First-principles data

At the PBEsol ΔSCF on r2SCAN+rVV10 geometries level, a surface Hf atom (bonded to 5 F and O, and to Cl of the adsorbate; 1.7 Å below the adsorbate-free surface's top heavy atom) beside reacted SiCl4 (split into Cl3Si (on O) and Cl (on Hf)) on F/a-HfO2 at 6.7 F atoms nm⁻² (coverage 0.84 per nm²) (remark: its lab check passed, but had no case like this; one small patch, and a learned potential made the glass; the surface is metastable, as it has a lower form; its calibration, in a metal, may not carry over; other products may be lower; less sure for a transition metal in a compound) shows an EB(Hf 4f7/2) (adsorbate-free surface E_vac = 0, calibrated to one experimental line) of 22.62 eV.